With r²SCAN, we obtain for a (0001)-oriented surface of Cu7Si6O18 in R3 a surface energy of 0.68 J/m².